Computed values

crystal; space group; system; theory; remark; d_N–Si (2 nearest Si) [Å]; interatomic distance r(N–Si) to the 3rd through 4th closest Si atoms [Å]
diamond cubic Si; Fd-3m; interstitial N, charge -1; r2SCAN; its structure depends on the supercell's size; 1.64; 2.80